First-principles data

Task: estimate the PBEsol result for the Co3Ni2 (10-11) surface (R-3m) (8.5 Å film).
Answer: calculated bandgap 0.00 eV

Q: What does r2SCAN+rVV10 give for a sheet of Cu2Te (Cmcm) (2 layers)?
A: The calculated bandgap is 0.00 eV.
Experiment gives bulk Cu2Te (hexagonal) a band gap of 1.1 eV (300 K, direct, uncertain).

Q: What does GW (G₀W₀@PBEsol) give for B2NP (Pmn21)?
A: The calculated bandgap is 0.93 eV.

Task: estimate the r2SCAN result for Sb6Se4S2Te3 (P-1).
Answer: calculated bandgap 0.89 eV

Q: What does r2SCAN+rVV10 give for the NiAg2Cu4 (100) surface (I4mm) (4.1 Å film)?
A: The calculated bandgap is 0.00 eV.

Q: What does HSE06 give for the Ta4Rh5 (100) surface (I4/mmm) (16.8 Å film)?
A: The calculated bandgap is 0.00 eV.

Task: estimate the PBEsol result for Ti2Ni2Ga (P4/mbm).
Answer: calculated bandgap 0.00 eV

Q: What does r2SCAN give for the BaMgAu2Al2 (11-20) surface (P-3m1) (4.5 Å film)?
A: The calculated bandgap is 0.00 eV.

Q: What does HSE06 give for the (11-20) surface of Mg6Pd2Zn (P-3m1) (4.6 Å film)?
A: The calculated bandgap is 0.00 eV.

Task: estimate the HISS result for the Sr2Zr3O8 (110) surface (C2/m) (16.9 Å film).
Answer: calculated bandgap 5.98 eV

Task: estimate the r2SCAN+rVV10 result for W2SeTe3 (Pm).
Answer: calculated bandgap 0.00 eV

Q: What does HSE06 give for the YGeS (100) surface (I4/mmm) (7.5 Å film)?
A: The calculated bandgap is 0.00 eV.

Q: What does vdW-DF-C09 give for Zn3CdTa2N6 (C2)?
A: The calculated bandgap is 1.48 eV.

Q: What does PBEsol+DMFT give for the LaMnRuP2 (100) surface (I-4m2) (6.0 Å film)?
A: The calculated bandgap is 0.00 eV.

Task: estimate the optB88-vdW result for the (11-20) surface of ZrAuGa (P-6m2) (8.7 Å film).
Answer: calculated bandgap 0.00 eV

Q: What does HSE06 give for the IrAsTe (001) surface (P213) (6.2 Å film)?
A: The calculated bandgap is 0.96 eV.